AM05 predicts that MnFe6Al5 (space group Cmmm) has a net moment of 0.36 μB per atom.

DFT-r2SCAN gives MnCo4In3 (space group No. 166) (+1.5% isotropic strain within the (0001) plane) a net moment of 0.97 μB per atom.

LDA+SOC gives Y2FeAu (space group No. 123) (-0.75% isotropic strain within the (001) plane) (remark: doubtful) a net moment of 0.00 μB per atom.

DFT-HSE06 gives Co3Fe2Pt (space group No. 156) a net moment of 2.11 μB per atom.